Formula  Symmetry  Theory  Result  expt.
Ba2 In7 Li1  P-4m2, No. 115  r2SCAN with the coupling to phonons  Sommerfeld constant from r2SCAN with any spin-orbit coupling correction included 12.31 mJ/(mol K²)  -
K2 Se3 Te1  P21/c, No. 14  r2SCAN+rVV10  cell volume per atom 34.5 Å3/atom  -
tistarite (Ti2O3)  -  DFT (r2SCAN)  ρ 4.63 g/cm^3; decomposition energy (negative if stable) -21 meV per atom; atomization energy per atom 6.74 eV per atom; N(EF) 0.21 per eV per atom  density 4486 kg/m³ (corundum, calculated density), cohesive energy 6.666 eV per atom
Ba1 Mo2 O6 Sr1  Fm-3m, No. 225  DFT (r2SCAN)  cell volume per atom 13.0 Å3/atom  -